Simulation summary

| formula | case | functional | remark | initial-state In 1s core-level binding energy shift relative to the In average in the defect-free film [eV] | ΔE_B(In 1s, initial state) with respect to the same site in the defect-free cell [eV] |
|---|---|---|---|---|---|
| amorphous InGaZnO4 (cooled at 3 K/ps) | In atom (bonded to 5 O; to 6 O without the defect; 3.53 Å from the defect) at interstitial H (charge +1; as a hydroxyl; nearest metals Zn at 2.5 Å, In at 2.6 Å, Ga at 2.9 Å, Zn at 2.9 Å and Zn at 3.1 Å) | r2SCAN meta-GGA | not checked against measurements; a learned potential made the glass; includes a lasting rearrangement of the glass; without the cell's charged background, about 0.2 eV higher per unit of positive charge; with the core hole its sign may differ | 0.14 | 0.04 |